Simulation summary

| crystal | symmetry | theory | computed band gap [eV] |
|---|---|---|---|
| CrRb₃Cl₆ | R3̄c | HSE06 | 4.20 |